DFT results

Within DD-r2SCANH with spin-orbit coupling, BaC4O4 [No. 12] is found to have a computed band gap of 5.4 eV.
LiMnAs (lithium manganese arsenide) [No. 129] was studied in HSE, where its computed band gap equals 1.4 eV.